Computed values

| Compound | Symmetry | System | Functional | Remark | Result |
|---|---|---|---|---|---|
| the gas-phase dissociative electron attachment e⁻ + MoO2Cl2(NHMe2) → MoO2Cl2⁻ + HNMe2 | - | - | ωB97M-V//ωB97X-D3(BJ) | not checked against measurements | thermochemical threshold E$_{th}$(0 K) -1.85 eV |
| gaseous B(OiPr)2 | - | name: diisopropoxoboron | binary-encounter-Bethe (BEB) theory on Hartree-Fock orbitals with an ωB97M-V threshold | not checked against measurements | total ionization cross section at an incident electron energy of 50 eV 18.2 Å²; total ionization cross section at an incident electron energy of 70 eV 19.8 Å²; total ionization cross section at an incident electron energy of 100 eV 19.6 Å²; total ionization cross section at an incident electron energy of 200 eV 15.9 Å²; total ionization cross section at an incident electron energy of 500 eV 9.52 Å²; total ionization cross section at an incident electron energy of 1000 eV 5.81 Å² |
| amorphous mixed oxide of indium, gallium and zinc in the atomic proportions 2:1:2 | - | Zn atom (bonded to 4 O at 1.92 to 1.99 Å), quenched sample no. 1, free of defects | LAK on r2SCAN geometries | such values missed their lab check; a learned potential made the glass | ⁶⁷Zn NQCC (C_Q) 16.3 MHz |
| h-BN | P63/mmc | Sb on B's site | DD-RSH-CAM | - | zero-phonon line for electron capture in charge state +1 5.33 eV; E$_{rel}$ (e⁻ capture at q = +1) 0.83 eV; average vibrational quantum for electron capture by a centre of charge +1 88 meV; S (Huang–Rhys, lower bound) for e⁻ capture at q = +1 9.3; configuration-coordinate crossing-point barrier for electron capture by the +1 charge state 6.14 eV; luminescence band maximum for radiative capture of an electron by the defect with charge +1 4.50 eV |
| amorphous In-Ga oxide (In:Ga = 1:5) | - | Ga atom (bonded to 5 O; 3.91 Å from the defect) at interstitial H (charge +1; as a hydroxyl; nearest metals Ga at 2.3 Å, Ga at 2.4 Å, Ga at 2.5 Å, In at 3.1 Å and In at 3.2 Å) | DFT (r2SCAN) | such values missed their lab check; a learned potential made the glass | gallium-71 quadrupolar coupling C_Q -18.0 MHz; electric-field-gradient (EFG) asymmetry η 0.71 |
| amorphous mixed oxide of indium, gallium and zinc in the atomic proportions 10:1:1 | - | O atom (bonded to 4 In; 2.99 Å from the defect) at an O vacancy holding two H (charge +2; as one H on metal and a hydroxyl; the missing O was bonded to 2 In, 1 Ga and 1 Zn; nearest metals In at 2.1 Å, Zn at 2.2 Å, In at 2.2 Å, Ga at 2.4 Å and Ga at 3.7 Å) | LAK on r2SCAN geometries | such values missed their lab check; a learned potential made the glass | oxygen-17 quadrupolar coupling C_Q 1.78 MHz |
| SiHOC(CH3)(CHC(CH3)(O)) adsorbed on Ni/Si-terminated NiSi(111) | - | - | rev-vdW-DF2 | - | net QTAIM charge on the adsorbate -1.16 e; Δφ on adsorption at 1.16 nm² per adsorbate -0.39 eV; highest adsorbate normal-mode frequency (harmonic approximation) 3080 cm⁻¹ |
| CH$_{3}$F adsorbed on a bare RuAl(110) slab | - | adsorbed without dissociation, 1.00/nm² | r2SCAN+rVV10 | - | net atoms-in-molecules (Bader) charge on the adsorbate -0.03 e; ΔΦ$_{ads}$ -0.62 eV |
| a 6-atom In cluster on Si(100)-(2×1), with one H on each dimer atom | - | unreacted with the surface | r2SCAN+rVV10 | this method missed its lab check; a larger cell may hold a lower, longer shape; rests on an intact structure that is metastable against reacting with the surface; the flat form isn't level | energy of the heaped or upright form less the flat-lying form -0.88 eV |
| bare W(110) surface relative to amorphous SiO$_{2}$ with 4.1 OH nm⁻² | - | initial uptake of dichlorobis(cyclopentadienyl)hafnium after the inhibitor (dimethylamino)trimethylsilane (100 Pa; a full layer wherever it stays), precursor gas at 10 Pa | transition-state theory on optB88-vdW//r2SCAN+rVV10 (no better than guessing on published processes) | r2SCAN+rVV10 missed its lab check on sticking probabilities; first steps on ideal surfaces, not a film's selectivity; one patch of a glass that a learned potential made; the reference surface relaxed to a lower form; the slab has a lower form; this approach missed its lab check on selectivity; uptake on SiO2 may be too high; uptake on W(110) is rough | log10 of the uptake rate ratio of W(110) to SiO$_{2}$ at 150 °C 23.3; log10 of the uptake rate ratio of W(110) to SiO$_{2}$ at 250 °C 19.1 |
| the gas-phase reaction SnCl3(OiPr) → SnCl2(OiPr) + Cl | - | - | a collision-limit estimate on PBE0-D3(BJ) | not checked against measurements | log10 of the upper limit to the high-pressure-limit rate constant (s⁻¹) at 200 °C -20.8; log10 of the upper limit to the high-pressure-limit rate constant (s⁻¹) at 300 °C -14.1; log10 of the upper limit to the high-pressure-limit rate constant (s⁻¹) at 400 °C -9.5 |
| aqueous equilibrium [Ce(H2O)9]⁴⁺ + C4H4O6²⁻ ⇌ [Ce(C4H4O6)(H2O)6]²⁺ + 3 H2O | - | ligand, in any protonation state: L-tartrate | r2SCAN-D4/SMD//B3LYP-D4 with 12 explicit outer waters | the same calculation in ωB97M-V/SMD missed its lab check; the method's mean absolute error on like measurements is 1.9 log units | log K for binding at 25 °C 13.9 |
| hydroxylated wurtzite ZnO(0001) surface with 5.6 OH per nm² in bridge sites | - | Si atom (in C3H9Si; bonded to 3 C, and to O of the surface) of the adsorbed product of the step O-H* + SiMe3(NMe2) → O-SiMe3* + HNMe2, θ = 0.92 nm⁻² | HSE06 ΔSCF on r2SCAN+rVV10 geometries | its lab check passed, but had no case like this; the slab has an unscreened polarization field; the slab's own field lowers the top's lines by roughly 0.2 eV against the substrate's; the product may have lower forms | Si 2p3/2 XPS peak position on a binding-energy scale zeroed at the adsorbate-free surface's vacuum level and calibrated with one measured line 104.23 eV |
| a-TiO$_{2}$ with an OH site density of 4.1 sites/nm² | - | reaction O-H* + MoCl5 → O-MoCl4* + HCl at a full inhibitor layer of aniline (bound by aniline + OH* → C6H6N* + H2O; 2.7 per nm²), less one molecule per cell,, 1.46 nm² supercell, gas pressure 10 Pa | transition-state theory on optB88-vdW//r2SCAN+rVV10 | not checked against measurements; from a constrained structure, not a true saddle; its electronic state is in doubt; one patch of a glass that a learned potential made; the products lie above the transition state; with estimated vibrations | base-10 logarithm of the unimolecular rate constant from the adsorbed state in s⁻¹ at 400 °C 7.5 |
| Mo | Im$\bar{3}$m | manganese as a solute on the (110) face, unreconstructed vicinal (5 4 $\bar{1}$) surface, steps along [1$\bar{1}$1], terrace width 11.5 Å, one Mn per 8.1 Å of step length, Mn substituting for a surface-layer Mo atom in the middle of the terrace | DFT-PBEsol | - | z − z(unrelaxed terrace) -0.17 Å; closest Mn-Mo contact 2.59 Å |
| methyl-terminated OSG (SiCOH) with Me/Si ≈ 0.67 (Si$_{27}$C$_{18}$O$_{45}$H$_{54}$ cell) | - | reaction Si-O + HF → Si-F + H-O of one molecule with one Si-O bond, at a typical Si–O–Si linkage of 148°, breaking bond 1.63 Å, target Si bonded to 3 O and 1 C, leaving O to 2 Si | rev-vdW-DF2 on r2SCAN+rVV10 geometries | the same calculation in r2SCAN+rVV10 missed its lab check on reaction energies; the glass is a bond-switching model | energy of reaction from the separated gas molecule and glass, negative when energetically favored -0.27 eV |
| dissociation of adsorbed CH$_{3}$CH(CH$_{2}$)CH$_{3}$ into adsorbed CH$_{3}$CH(CH)CH$_{3}$ and an adsorbed H atom on Al-terminated γ-TiAl(110) | - | - | r2SCAN+rVV10//rev-vdW-DF2 | not checked against measurements; the slab's lower magnetic state isn't used | ΔE$_{r}$ (each adsorbed species calculated separately) -0.63 eV |
| Ta$_{2}$O$_{5}$ in the amorphous state | - | reaction Ta-O + NH3 → Ta-NH2 + H-O of one molecule with one Ta-O bond, one site chosen for a low-lying TS, d(Ta–O) = 2.04 Å, ∠Ta–O–Ta = 110°, 6 O on the attacked Ta, 2 Ta on the leaving O | transition-state theory on r2SCAN+rVV10 | not checked against measurements; a learned potential made the glass; other bonds change too; may be several orders of magnitude too high; the search is unsure in glasses with a metal; the attacked bond doesn't fully break; no tunnelling or back reaction | base-10 logarithm of the per-bond reaction rate in s⁻¹ under equilibrium with the gas phase (p = 1 bar, T = 25 °C) 1.6 |
| amorphous SiO$_{2}$ with a surface OH concentration of 4.1 × 10¹⁴ cm⁻² | - | etch step (*O)3Si(OH) + HF(g) → (*O)2SiF(OH) + *OH (HF breaking the Si-O back bond, with a neighbouring group of the surface as the proton's relay), at one SiO₄ unit with initial-state Si–O distances of 1.59, 1.61, 1.64 and 1.65 Å, lateral cell area 1.45 nm² | rev-vdW-DF2//r2SCAN+rVV10 | r2SCAN+rVV10 missed its lab check on barriers; one patch of a glass that a learned potential made; one site of one small amorphous model; the surface is metastable, as it has a lower form | E$_{a}$ from the adsorbed state 1.02 eV; transition-state energy relative to the separated reactants 0.29 eV; activation barrier in the reverse direction 1.52 eV |
| monoclinic (P21/c) ZrO2 with La on 12.5% of the cation sites, Si on 6.25% of the cation sites and compensating vacancies on 3.12% of the O sites | - | stress-free, one quasi-random Zr26La4Si2O62 cell | hybrid DFT (HSE06) | not checked against measurements | shortest cell edge in the pseudocubic setting 5.228 Å; intermediate-length cell edge in the pseudocubic setting 5.266 Å; longest pseudocubic lattice parameter 5.368 Å |
| the gas-phase dissociative electron attachment e⁻ + SeCl(NEtMe) → SeCl + NEtMe⁻ | - | - | B2GP-PLYP-D3(BJ)//ωB97X-D3(BJ) | not checked against measurements | thermochemical threshold E$_{th}$(0 K) 1.78 eV |
| the gas-phase abstraction GeH4 + OH → GeH3 + H2O | - | - | collision theory for hard spheres 5 Å across | not checked against measurements; no saddle was found, and the real rate may be far lower | upper limit to log₁₀ k at 100 °C (high-pressure limit, k in cm³ molecule⁻¹ s⁻¹) -9.2; upper limit to log₁₀ k at 200 °C (high-pressure limit, k in cm³ molecule⁻¹ s⁻¹) -9.2; upper limit to log₁₀ k at 300 °C (high-pressure limit, k in cm³ molecule⁻¹ s⁻¹) -9.1; upper limit to log₁₀ k at 400 °C (high-pressure limit, k in cm³ molecule⁻¹ s⁻¹) -9.1 |
| anatase cell of 8 TiO$_{2}$ units with bismuth replacing 1 of the titanium atoms and 1 H in the interstices | - | most favorable arrangement found, P1 symmetry, no external stress | DFT (LDA) | not checked against measurements | computed energy gap 1.69 eV |
| TiN(111), with a full layer of O in the places of the next N, and H on one O in three | - | MoCl5 adsorbed on a full inhibitor layer of trimethoxy(propyl)silane (bound by Si(nPr)(OMe)3 + H* → SiC5H13O2* + CH4O; 1.8 per nm²), less one molecule per cell,, 1.62 nm² cell | transition-state theory on r2SCAN+rVV10 | not checked against measurements; each molecule is taken to wait as the bound ion; the adsorbed precursor is ionized, so this holds only at about one per cell; with estimated vibrations | Arrhenius activation energy E$_{a}$,des for desorption of the intact molecule, T = 400 °C 2.33 eV; log₁₀ of the Arrhenius prefactor for desorption of the intact molecule, in s⁻¹, at 400 °C 16.8; log10 k$_{des}$ (k$_{des}$ in s⁻¹) for desorption of the intact molecule at 250 °C -5.6; log10 k$_{des}$ (k$_{des}$ in s⁻¹) for desorption of the intact molecule at 400 °C -0.6; log10 k$_{des}$ (k$_{des}$ in s⁻¹) for desorption of the intact molecule at 550 °C 2.6 |